First-principles data

With r²SCAN, we obtain for Sn2Si3C2Ge3 (11-20) (#160) (5.6 Å thick layer) a DOS within ~0.2 eV of EF of 0.355 states/eV per atom. With RPBE, we obtain for Ti2CoAl3 (110) (#99) (8.2 Å thick layer) a DOS within ~0.2 eV of EF of 0.889 states/eV per atom. Calculations on Ni (111) (#225) (4.1 Å thick layer) with DFT-LDA yield a DOS within ~0.2 eV of EF of 1.878 states/eV per atom, a spin polarization ratio near the Fermi energy of -81.86 % and a maximum atom-resolved spin moment of 0.701 μB. With WC, we obtain for MoGeSi (110) (#107) (9.3 Å thick layer) a DOS within ~0.2 eV of EF of 0.586 states/eV per atom. Calculations on HfZrWN3 (#44) with DFT-LDA yield a DOS within ~0.2 eV of EF of 0.289 states/eV per atom. Calculations on VNbSe4 (001) (#14) (8.6 Å thick layer) with GGA-PBEsol yield a DOS within ~0.2 eV of EF of 0.462 states/eV per atom, a spin polarization ratio near the Fermi energy of -0.92 % and a maximum atom-resolved spin moment of 0.170 μB. Calculations on a (110) surface slab of Ca (thickness of about 10 Å, with substitution of the outermost Ca by Ba) with GGA-PBEsol yield a DOS within ~0.2 eV of EF of 1.565 states/eV per atom. Calculations on a sheet of Ta2PdS6 (C2/m) (1 layer) with GGA-PBE yield a DOS within ~0.2 eV of EF of 0.150 states/eV per atom. With GGA-PBEsol, we obtain for AuCu3-type LuPd3 (111) (9.3 Å thick layer) a DOS within ~0.2 eV of EF of 0.586 states/eV per atom. Calculations on a free-standing 2D crystal of WMoS2Te2 (#6) (2 layers thick) with DFT-LDA yield a DOS within ~0.2 eV of EF of 0.347 states/eV per atom. With GGA-PBE, we obtain for NbMo2CN2 (11-20) (#156) (4.4 Å thick layer) a DOS within ~0.2 eV of EF of 0.688 states/eV per atom. Calculations on TiFeB2 (100) (#31) (9.1 Å thick layer) with r²SCAN (remark: not the ground state) yield a DOS within ~0.2 eV of EF of 0.491 states/eV per atom, a spin polarization ratio near the Fermi energy of 1.53 % and a maximum atom-resolved spin moment of 1.988 μB.